r2SCAN+rVV10 run on initially unpassivated rhodium (100) surface with nitrogen adsorbed to an areal density of 3.5 atoms/nm², surface unit cell of 1.15 nm² (remark: from a provisional projection; its electronic state is in doubt) finished: pre-modification mean ICOHP of the Rh-Rh back bonds that survive, at surface Rh that becomes bonded to 1 added N = -1.33 eV, mean ICOHP of the intact Rh–Rh back bonds after modification, for surface Rh bonded to 1 added N = -1.14 eV